{"compound": "clean NiSi(010) (Pnma setting, b the shortest axis)", "system": "F atom (bonded to Ta, and to Si of the surface) of intact adsorbed TaF5, coverage 0.89 per nm²", "method": "r2SCAN on r2SCAN+rVV10 geometries", "remark": "the thin slab distorts; the surface is metastable, as it has a lower form; partly dissociated, with a bond stretched by over 18%; at best metastable, as a reacted form is lower", "Bader charge of F (ground state) [e]": -0.86, "Bader charge of F (with the core hole, counting its charge) [e]": -0.10, "adsorbate's gain of Bader electrons with the core hole (which overstates the charge transfer)": 0.40}
{"compound": "α-cristobalite SiO2(101) with OSiMe3 and OH coverages of 2.4 and 2.4 nm⁻²", "system": "F atom (bonded to Ta; accepting an H bond from O; one of 4 alike) of intact adsorbed TaF5, coverage 0.61 per nm²", "method": "r2SCAN on r2SCAN+rVV10 geometries", "remark": "one of several forms of this termination", "Bader charge of F (ground state) [e]": -0.68, "Bader charge of F (with the core hole, counting its charge) [e]": 0.03, "adsorbate's gain of Bader electrons with the core hole (which overstates the charge transfer)": 0.10, "range of the initial-state F 1s shifts over the like atoms (highest less lowest) [eV]": 0.19}
{"compound": "monoclinic zirconium dioxide", "system": "fluorine-calcium pair (F(i)–Ca(Zr)), charge -3, atom: F with 2 Zr at 2.23 to 2.24 Å, 7 O at 2.38 to 2.75 Å and 1 Ca at 2.47 Å, part of the defect", "method": "r²SCAN", "Bader charge of F (ground state) [e]": -0.81}
{"compound": "F/a-HfO2 at 6.7 F atoms nm⁻²", "system": "surface F atom (bonded to Hf; accepting an H bond from O; 1.6 Å below the adsorbate-free surface's top heavy atom) beside intact adsorbed iPrOH, coverage 0.84 per nm²", "method": "r2SCAN on r2SCAN+rVV10 geometries", "remark": "one small patch, and a learned potential made the glass; the surface is metastable, as it has a lower form; a bond of the surface opens", "Bader charge of F (ground state) [e]": -0.76, "Bader charge of F (with the core hole, counting its charge) [e]": 0.01}
{"compound": "Ta5N6", "space_group": "P63/mcm", "system": "F migration by the interstitial mechanism, at the highest saddle for diffusion along [001], F next to 3 Ta and 6 N", "method": "r²SCAN", "remark": "the real crystal is probably full of vacancies, unlike this ideal one", "Bader charge of F [e]": -0.72, "Bader volume of F [Å³]": 6.8}
{"compound": "TiN(001)/a-SiO2/TiN(001) MIM structure with 1.7 added oxygen atoms per nm²", "system": "added F atom (bonded to 1 Si at 1.65 Å and 1 Ti at 2.21 Å with an angle of 128°; 2.0 Å into the amorphous SiO2 from the electrode's outer plane) at F on O's site (2.0 Å into the amorphous SiO2 from the electrode's outer plane) in a stack", "method": "r²SCAN", "remark": "one small model of the interface", "Bader charge of F (ground state) [e]": -0.89, "gain of electrons on the atom with a core hole (in the bands within about 1 eV of the Fermi level)": 0.00}
{"compound": "bare (010) face of beta-Ga2O3", "system": "F atom (bonded to Mo; F-Mo 1.81 Å; one of 2 alike) of intact adsorbed MoF6, coverage 0.73 per nm²", "method": "r2SCAN on r2SCAN+rVV10 geometries", "remark": "the surface is metastable, as it has a lower form; partly dissociated, with a bond stretched by over 18%; at best metastable, as a reacted form is lower; a bond of the surface opens; less sure, as electrons probably drifted into a level that the hole pulls down", "Bader charge of F (with the core hole, counting its charge) [e]": 0.06, "adsorbate's gain of Bader electrons with the core hole (which overstates the charge transfer)": 0.36}
{"compound": "bare (10-10) facet of hexagonal wurtzite ZnO", "system": "F atom (bonded to Mo; F-Mo 1.85 Å) of intact adsorbed MoF6, coverage 0.75 per nm²", "method": "r2SCAN on r2SCAN+rVV10 geometries", "remark": "at best metastable, as a reacted form is lower; a bond of the surface opens", "Bader charge of F (ground state) [e]": -0.55}
{"compound": "bixbyite (Ia-3) In2O3 with a hydroxylated (111) face carrying bridging OH at an areal density of 3.4 nm⁻²", "system": "F atom (in F5W; bonded to W, and to In of the surface; one of 2 alike) of the adsorbed product of the step O-H* + WF6 → O-WF5* + HF, coverage 0.56 per nm²", "method": "r2SCAN on r2SCAN+rVV10 geometries", "remark": "the product may have lower forms", "Bader charge of F (ground state) [e]": -0.68, "Bader charge of F (with the core hole, counting its charge) [e]": 0.00, "adsorbate's gain of Bader electrons with the core hole (which overstates the charge transfer)": 0.21}
{"compound": "bare non-crystalline Al2O3", "system": "F atom (in F5W; bonded to W; one of 3 alike) of reacted WF6 (split into F5W (on Al and O) and F (on Al)), coverage 0.90 per nm²", "method": "r2SCAN on r2SCAN+rVV10 geometries", "remark": "one small patch, and a learned potential made the glass; other products may be lower; less sure, as electrons probably drifted into a level that the hole pulls down", "Bader charge of F (with the core hole, counting its charge) [e]": 0.07, "adsorbate's gain of Bader electrons with the core hole (which overstates the charge transfer)": 0.31}
{"compound": "clean, dimerized Si0.5Ge0.5(100) with p(2x2) dimer buckling", "system": "F atom (in FN; bonded to N) of reacted NF3 (split into FN (on Ge and Si), F (on Si) and F (on Ge)), coverage 0.82 per nm²", "method": "r2SCAN on r2SCAN+rVV10 geometries", "remark": "one random arrangement of the alloy; other products may be lower; less sure, as electrons probably drifted into a level that the hole pulls down", "Bader charge of F (with the core hole, counting its charge) [e]": 0.10, "adsorbate's gain of Bader electrons with the core hole (which overstates the charge transfer)": 0.56}
{"compound": "hydroxylated hexagonal La2O3(0001) (10.0 OH/nm²)", "system": "F atom (bonded to 3 La of the surface) of reacted ClF3 (split into ClF2 (on La) and F (on La)), coverage 0.83 per nm²", "method": "r2SCAN on r2SCAN+rVV10 geometries", "remark": "one of several forms of this termination; the surface is metastable, as it has a lower form; other products may be lower; a little less sure, as it converged slowly", "Bader charge of F (with the core hole, counting its charge) [e]": -0.04, "adsorbate's gain of Bader electrons with the core hole (which overstates the charge transfer)": 0.20}
{"compound": "additional F atom in a-Ru72B28", "system": "in one cell, at the most stable site, with nearby atoms Ru 2.18, Ru 2.23, Ru 2.27, B 2.44, Ru 2.70, Ru 2.74, Ru 2.75 Å away", "method": "r²SCAN", "remark": "a most stable site has a host atom moved to another place, and a lower one may have been missed; a learned potential made the glass", "Bader charge of F [e]": -0.72, "rough partial volume of F [Å³]": 10.2, "largest displacement of a host atom (one of B) [Å]": 2.60}
{"compound": "GaN(0001) surface with 3/4 of the topmost Ga atoms terminated by OH and the remaining 1/4 by H2O", "system": "F atom (in F6Mo; bonded to Mo; accepting an H bond from O; one of 4 alike) of reacted MoF6 (turned into F6MoO (with O from the slab, on Ga)), coverage 0.95 per nm²", "method": "r2SCAN on r2SCAN+rVV10 geometries", "remark": "the slab has an unscreened polarization field; the surface is metastable, as it has a lower form; other products may be lower", "Bader charge of F (ground state) [e]": -0.61, "Bader charge of F (with the core hole, counting its charge) [e]": 0.03, "adsorbate's gain of Bader electrons with the core hole (which overstates the charge transfer)": 0.24, "range of the initial-state F 1s shifts over the like atoms (highest less lowest) [eV]": 0.31}
{"compound": "bare TiO2 anatase (101) surface", "system": "F atom (in ClF2; bonded to Cl; F-Cl 1.64 Å) of reacted ClF3 (split into ClF2 (on O) and F (on Ti)), coverage 0.86 per nm²", "method": "r2SCAN on r2SCAN+rVV10 geometries", "remark": "other products may be lower; less sure, as electrons probably drifted into a level that the hole pulls down", "Bader charge of F (with the core hole, counting its charge) [e]": 0.10, "adsorbate's gain of Bader electrons with the core hole (which overstates the charge transfer)": 0.38}
{"compound": "additional F atom in a-Ti42C17N41", "system": "in one cell, at the most stable site, with nearby atoms Ti 2.01, Ti 2.07, Ti 2.26 Å away", "method": "r²SCAN", "remark": "a most stable site has a host atom moved to another place, and a lower one may have been missed; a learned potential made the glass", "Bader charge of F [e]": -0.78, "rough partial volume of F [Å³]": 1.9, "largest displacement of a host atom (one of Ti) [Å]": 2.76}
{"compound": "germanium-I", "system": "fluorine-tin pair (F(i)–Sn(Ge)), at the measured lattice, charge +1, atom: F with 1 Ge at 1.88 Å and 1 Sn at 2.08 Å, part of the defect", "method": "r²SCAN", "Bader charge of F (ground state) [e]": -0.78}